{"formula": "BaFeO2H", "sg": "P4/mmm, No. 123", "xc": "DFT-PBEsol", "density of electronic states g(E) within roughly 0.2 eV on either side of the Fermi level [states/eV per atom]": 0.430, "electron spin polarization in an energy window around EF [%]": -46.75, "VRH shear modulus G [GPa]": 83.67, "modulus of elasticity (Hill average) [GPa]": 205.0, "elastic stiffness c11 [GPa]": 238.9, "elastic stiffness c12 [GPa]": 72.12}
{"formula": "TaCo2", "sg": "Fd-3m, No. 227", "case": "ISPIN = 1", "xc": "DFT-HSE06", "density of electronic states g(E) within roughly 0.2 eV on either side of the Fermi level [states/eV per atom]": 0.691}